Calculated properties

trigonal HfZrSbAs (No. 164)
functional: AM05
remark: doubtful: it includes the strain energy of another functional's geometry
E$_{form}$: -0.93 eV/atom

monoclinic LiGeBiSe$_3$ (No. 8)
functional: PET-MAD-S 1.6 (machine-learned potential)
E$_{form}$: -0.58 eV/atom

orthorhombic Fe$_5$Ga$_3$ (No. 65)
functional: PET-OMat-S (machine-learned potential)
remark: doubtful: it relaxed to a cell whose proportions differ from the given one's by over 8%
E$_{form}$: -0.07 eV/atom

trigonal ScGe$_2$GaTe$_5$ (No. 156)
functional: r²SCAN+rVV10
E$_{form}$: -0.45 eV/atom